AgCuIn4 (space group I422), (100) surface, 10.2 Å film / AM05 / WF: 3.70 eV